DFT results

Formula  Space group  Case  Functional  Cell volume per atom [Å3/atom]
hexagonal KCo2Zn6In3  P6/mmm  -  DFT-PBE  21.5
monoclinic Sn2ZnO3  C2/m  under biaxial strain of +3% in the (001) plane  DFT-PBEsol  16.9